First-principles data

According to rev-vdW-DF2, one Ir atom on free-standing monolayer 1H-TaS2 with one Ta vacancy (remark: not checked against measurements; a trap on the path costs more to leave; leaving the opening costs more) has a barrier to cross the sheet from its landing position of 0.01 eV. At the r²SCAN+rVV10 level, one Ni atom on free-standing monolayer GaSe with one Se vacancy in the upper face (remark: not checked against measurements; a trap on the path costs more to leave; from below, a trap on the path costs more to leave) shows a permeation barrier through the sheet from the upper side, relative to the adsorption site where the atom lands of 1.45 eV and an Eb(bottom→top) through the sheet, referenced to the landing site of 0.24 eV. According to r²SCAN+rVV10, a single Mo atom on unsupported monolayer hexagonal BN with a six-atom ring hole passivated by 6 H, one per rim atom (remark: not checked against measurements; the top is a crossing of two electronic states; a trap on the path costs more to leave; assumes that the spin changes freely) has a barrier to cross the sheet from its landing position of 0.79 eV. According to RPBE on r²SCAN+rVV10 geometries, single Cr atom on free-standing monolayer 1H-WS₂ with one S of the top layer substituted by O (remark: not checked against measurements; the path crosses beside the opening; assumes that the spin changes freely) has a permeation barrier through the sheet from the upper side, relative to the adsorption site where the atom lands of 3.19 eV and an Eb(bottom→top) through the sheet, referenced to the landing site of 3.20 eV. At the r²SCAN+rVV10 level, one Al atom on free-standing pristine monolayer 1H-WSe2, at 6% biaxial tension (remark: not checked against measurements; a trap on the path costs more to leave) shows a barrier to cross the sheet from its landing position of 1.23 eV. At the HSE06+rVV10 on r²SCAN+rVV10 geometries level, one Co atom on free-standing pristine graphene (remark: not checked against measurements; assumes that the spin changes freely) shows a barrier to cross the sheet from its landing position of 8.92 eV. At the rev-vdW-DF2 on r²SCAN+rVV10 geometries level, free-standing defect-free H-phase WSe₂ monolayer with one W adatom, at 6% biaxial tensile strain (remark: not checked against measurements; a trap on the path costs more to leave) shows a barrier to cross the sheet from its landing position of 1.24 eV. At the RPBE on r²SCAN+rVV10 geometries level, one Bi atom on free-standing monolayer 1H-WSe2 with O in place of one Se of the upper face (remark: not checked against measurements; assumes that the spin changes freely) shows a permeation barrier through the sheet from the upper side, relative to the adsorption site where the atom lands of 6.47 eV and an Eb(bottom→top) through the sheet, referenced to the landing site of 6.50 eV. According to HSE06+rVV10 on r²SCAN+rVV10 geometries, one Au atom on free-standing graphene with a divacancy rebuilt as three pentagons and three heptagons (remark: not checked against measurements) has a barrier to cross the sheet from its landing position of 5.10 eV. At the RPBE on rev-vdW-DF2 geometries level, V (single atom) / free-standing pristine 1L 1H-TaS₂ (remark: not checked against measurements) shows a barrier to cross the sheet from its landing position of 2.98 eV. At the rev-vdW-DF2 on r²SCAN+rVV10 geometries level, one scandium atom on an unsupported 1H-WS₂ monolayer with two neighbouring columns of sulfur removed (remark: not checked against measurements) shows a barrier to cross the sheet from its landing position of 3.22 eV. According to RPBE on r²SCAN+rVV10 geometries, one Re atom on free-standing pristine monolayer 1H-MoS2 (remark: not checked against measurements; the top is a crossing of two electronic states; a trap on the path costs more to leave; assumes that the spin changes freely) has a barrier to cross the sheet from its landing position of 1.89 eV.